Simulation summary

| formula | system | functional | remark | result |
|---|---|---|---|---|
| amorphous HfO2 with 6.7 OH per nm² | reaction [C7H7N]H* + Hf(NMe2)4 → [C7H7N]Hf(NMe2)3* + HNMe2 (Hf(NMe2)4 = tetrakis(dimethylamido)hafnium) at a full inhibitor layer of p-toluidine (bound by toluidine + OH* → C7H8N* + H2O; 4.2 per nm²), less one molecule per cell,, 1.19 nm² cell | r²SCAN+rVV10 | an unconfirmed saddle; one patch of a glass that a learned potential made; other bonds change too | shorter reacting H–N bond distance at the saddle point 1.19 Å; max of the two reacting H-N distances at the TS 1.47 Å; shorter reacting Hf–N bond distance at the saddle point 2.22 Å; max of the two reacting Hf-N distances at the TS 2.63 Å |
| pristine TiN(100) | MoO2Cl2 adsorbed on a full inhibitor layer of hexafluoroacetylacetone (enol) (bound by Hhfac → C5HO2F6* + ½ H2; 2.8 per nm²), less one molecule per cell,, supercell area of 1.78 nm² | optB88-vdW//r²SCAN+rVV10 | not checked against measurements; its electronic state is in doubt | adsorption energy for molecular (undissociated) adsorption, negative if favourable -2.57 eV |